Calculated properties

1. cubic Ba2ZrTiO6 (space group #225), diffusion of interstitial barium, ion charge: 2, path: the easiest: HSE06 on a learned potential's paths migration barrier 0.32 eV
2. cubic carborundum (space group #216), diffusion of interstitial germanium, 3C, q=+4: r²SCAN migration barrier for 3D diffusion 4.03 eV
3. boron nitride, diffusion of interstitial manganese, zinc-blende, q=+2, unpaired electrons: 1: HSE (remark: If the spin changes on the way, to 3 unpaired electrons, the barrier in r2SCAN could be as low as 2.72 eV; If the spin changes on the way, to 3 unpaired electrons, the barrier in HSE06 could be as low as 2.59 eV; In earlier runs, with structures that HSE06 relaxed itself, its barrier was 2.96 eV, so r2SCAN's may not suit this or the later methods; this method missed its lab check) activation energy for 3D migration 2.73 eV
4. HfO2 (space group P21/c), Sn migration by the interstitial mechanism, monoclinic, charge +4: r²SCAN migration energy in the (-1 0 2) plane 2.44 eV, upper bound on the 3D migration barrier 2.63 eV
5. aluminum(III) oxide, diffusion of interstitial lithium, θ-phase, q=+1: RPA+ on HSE06's orbitals (remark: this method missed its lab check) diffusion barrier along [0 1 0] 0.39 eV
6. germanium(IV) oxide, diffusion of interstitial silver, α-quartz, q=+1: CCSD(T) embedded in RPA+ (remark: this method missed its lab check) diffusion barrier along [0 0 1] 0.13 eV
7. zinc monosulfide, diffusion of interstitial lithium, zinc-blende, q=+1: CCSD(T) embedded in RPA+ (remark: this method missed its lab check) activation energy for 3D migration 0.61 eV
8. hexagonal trisilicon tetranitride (space group #176), diffusion of interstitial potassium, β-phase, q=+1: HSE migration energy barrier along the [0 0 1] direction 0.09 eV
9. TiO2, Ag migration by the interstitial mechanism, anatase, charge +2, unpaired electrons: 1: HSE (remark: this method missed its lab check) activation energy for 3D migration 1.02 eV
10. disilicon dinitride oxide, diffusion of interstitial boron, orthorhombic, q=-1: r²SCAN (remark: this method missed its lab check) diffusion barrier in the (0 0 1) plane 3.39 eV
11. monoclinic gallium sesquioxide (space group #12), diffusion of interstitial zinc, β-phase, q=+2: HSE migration energy barrier along the [0 1 0] direction 0.66 eV
12. diindium trioxide, migration of the Be_In–V_In pair, bixbyite, q=-4: RPA+ on HSE06's orbitals (remark: The guest and the vacancy have formal charges of one sign, so they may repel, and be kept together only by the definition; this method missed its lab check) activation energy for 3D migration 1.99 eV
13. SnO2, F migration by the vacancy mechanism, rutile, on O's site, paired with a vacancy of O, charge +3: RPA+ on HSE06's orbitals (remark: The guest and the vacancy have formal charges of one sign, so they may repel, and be kept together only by the definition; this method missed its lab check) activation energy for 3D migration 1.49 eV
14. cubic elemental silicon (space group #227), migration of the N_Si–V_Si pair, diamond-cubic, q=-1, unpaired electrons: 2: r²SCAN migration barrier for 3D diffusion 2.84 eV, highest transition-state energy among solute hops 2.84 eV
15. trigonal lanthanum sesquioxide (space group #164), migration of the Ti_La–V_La pair, hexagonal, q=-2: r²SCAN migration energy in the (0 0 1) plane 2.04 eV, upper bound on the 3D migration barrier 3.07 eV
16. zinc monoselenide, diffusion of interstitial lithium, zinc-blende, q=+1: r²SCAN (remark: this method missed its lab check) activation energy for 3D migration 0.48 eV